C4H8N2OS (P21/c), at 4 GPa / r²SCAN+D3(BJ) / lowest zone-center optical phonon frequency (negative if imaginary) 69.36 1/cm
MgCdZn2S4 (R3m) / PET-OMAD-S (machine-learned potential) / lowest zone-center optical phonon frequency (negative if imaginary) 41.93 1/cm
CdBi2S4 (R-3m) / rev-vdW-DF2 / lowest zone-center optical phonon frequency (negative if imaginary) 35.34 1/cm
orthorhombic O4 Ta1 V1 (No. 26) / MACE-MPA-0 (machine-learned potential) / lowest zone-center optical phonon frequency (negative if imaginary) 44.52 1/cm
tetragonal Gd1 N1 Sc2 Zn1 (No. 123) / MACE-MPA-0 (machine-learned potential) / lowest zone-center optical phonon frequency (negative if imaginary) 89.20 1/cm
monoclinic Cu3 Pt1 Zn1 (No. 15) / PET-OMat-S (machine-learned potential) / lowest zone-center optical phonon frequency (negative if imaginary) 53.09 1/cm
Tl2LiTiCl6 (P-3m1) / SevenNet-0 (machine-learned potential) / lowest zone-center optical phonon frequency (negative if imaginary) 22.31 1/cm
La4Ir3Cu (Pmm2) / PET-OMat-S (machine-learned potential) / lowest zone-center optical phonon frequency (negative if imaginary) 32.85 1/cm
tetragonal Ga4 Mn3 Pd1 Y2 (No. 115) / PET-OMat-S (machine-learned potential) / lowest zone-center optical phonon frequency (negative if imaginary) 63.04 1/cm
tetragonal Al1 Ba2 Zn7 (No. 115) / PET-OMat-S (machine-learned potential) / lowest zone-center optical phonon frequency (negative if imaginary) 40.98 1/cm
tetragonal Hg1 Pb4 S5 (No. 139) / PET-MAD-S 1.6 (machine-learned potential) / lowest zone-center optical phonon frequency (negative if imaginary) -51.10 1/cm
tetragonal Eu3 Mg4 Y1 (No. 123) / HSE06 hybrid DFT / lowest zone-center optical phonon frequency (negative if imaginary) 44.88 1/cm
hexagonal C1 S1 V2 (No. 194) / HSE12s / lowest zone-center optical phonon frequency (negative if imaginary) 123.2 1/cm
monoclinic Br1 N3 Pb1 (No. 11) / PET-OMAD-S (machine-learned potential) / lowest zone-center optical phonon frequency (negative if imaginary) 21.93 1/cm
orthorhombic chlorine (No. 64), 3 GPa / rev-vdW-DF2 / lowest zone-center optical phonon frequency (negative if imaginary) 65.36 1/cm
monoclinic Na1 O5 P1 Sn1 (No. 15) / SevenNet-0+D3(BJ) (machine-learned potential) / lowest zone-center optical phonon frequency (negative if imaginary) 49.33 1/cm